Computed values

SrGeIrO6 [P-31c]
functional: r²SCAN
Ge 4s electron count per atom (filled states): 0.6
normalized first moment of the occupied Ge 4s projected density of states about the VBM: -7.51 eV
Ge 4p electron count per atom (filled states): 0.9
normalized first moment of the occupied Ge 4p projected density of states about the VBM: -4.99 eV
Ir 5d electron count per atom (filled states): 6.0
normalized first moment of the occupied Ir 5d projected density of states about the VBM: -4.78 eV